vdW-DF2 run on Ni4MnSc [F-43m], Li_Ni, 1 in 16 (remark: doubtful: it includes the strain energy of another functional's geometry) finished: substitutional energy = 0.30 eV
rev-vdW-DF2 run on BaSi4O9 [P-6c2], Pb_Si (4-fold site), 1 in 8 (remark: doubtful: it includes the strain energy of another functional's geometry) finished: substitutional energy = 7.50 eV
DFT-HSE06 run on Ni3Pt [P6_3/mmc], Co_Ni, 1 in 18 (remark: doubtful: it includes the strain energy of another functional's geometry) finished: substitutional energy = -0.10 eV
DFT-r2SCAN run on NiIr2La2 [C2/m], Pt_Ir, 1 in 12 finished: substitutional energy = -0.78 eV
DFT-r2SCAN run on In6PAs2Sb3 [P3m1], Si substituting for As (site 2 of 2), 1 in 6 finished: substitutional energy = 1.51 eV
r²SCAN+D3(BJ) run on WTa3O6 [R3], Ti_Ta (site 3 of 3), 1 in 12 finished: substitutional energy = -2.51 eV
DFT (LDA) run on MoWSeTe3 [Pmm2], Br_Te (site 1 of 3), 1 in 12 (remark: doubtful: it includes the strain energy of another functional's geometry) finished: substitutional energy = 0.19 eV
DFT-PBEsol run on TiHf2N3 [P2_1/m], O_N (next to 5 Hf and 1 Ti), 1 in 12 finished: substitutional energy = -1.07 eV
vdW-DF3-opt1 run on 1T-TiSe2, Au_Ti, 1 in 9 (remark: doubtful: it includes the strain energy of another functional's geometry) finished: substitutional energy = 4.40 eV
DFT-HSE06 run on BaZrO3 [I4/mcm], C substituting for O (6-fold site), 1 in 24 (remark: doubtful: it includes the strain energy of another functional's geometry) finished: substitutional energy = 8.88 eV
DFT-r2SCAN run on B4PAs2Sb [Pmm2], S_P, 1 in 8 finished: substitutional energy = 2.09 eV
SG4 run on In3GaPSb3 [P1], Si substituting for P, 1 in 4 (remark: doubtful) finished: substitutional energy = 1.03 eV
rVV10 run on InGa3TeSe3 [P3m1], I substituting for Se (site 2 of 3), 1 in 12 (remark: doubtful) finished: substitutional energy = 0.55 eV
r²SCAN+SOC run on La6GeTe5 [C2/m], Cl substituting for Te (site 3 of 3), 1 in 15 (remark: doubtful: it includes the strain energy of another functional's geometry) finished: substitutional energy = 0.19 eV
AM05 run on MgCd3Te4 [P-43m], Bi substituting for Te, 1 in 16 (remark: doubtful: it includes the strain energy of another functional's geometry) finished: substitutional energy = 2.17 eV
r²SCAN+D3(BJ)-ATM+SOC run on AgIrBa2N [P4/mmm], C_N, 1 in 6 (remark: doubtful: it includes the strain energy of another functional's geometry) finished: substitutional energy = 1.43 eV
DFT-r2SCAN run on HfS2, Se substituting for S in a sheet, 1 in 24 finished: substitutional energy = 0.41 eV
DFT-HSE06 run on Zr2Hf2S5Te3, As_S (site 3 of 5) in a sheet, 1 in 15 (remark: doubtful: it includes the strain energy of another functional's geometry) finished: substitutional energy = 2.27 eV
r²SCAN+rVV10 run on Cu2ZnSnS4 [P-42c], In substituting for Sn, 1 in 4 finished: substitutional energy = -0.46 eV
DFT-r2SCAN run on ordered Sn0.25Si0.25Ge0.5 [P3m1], Sb_Sn (site 1 of 4), 1 in 12 finished: substitutional energy = 0.72 eV
optPBE-vdW run on HfTi3Al2 [P-3m1], Pb substituting for Al, 1 in 12 (remark: doubtful: it includes the strain energy of another functional's geometry) finished: substitutional energy = 0.97 eV
vdW-DF-cx run on ilmenite-type ZnTiO3 [R-3], Pb substituting for Ti, 1 in 8 (remark: doubtful: it includes the strain energy of another functional's geometry) finished: substitutional energy = 8.06 eV
PET-OMat-S (machine-learned potential) run on AlGa5PSb5 [P1], As_Sb (site 5 of 5), 1 in 10 finished: substitutional energy = -0.53 eV
DFT (LDA) run on SnCu4Ag [F-43m], Al_Sn, 1 in 4 (remark: doubtful: it includes the strain energy of another functional's geometry) finished: substitutional energy = -0.25 eV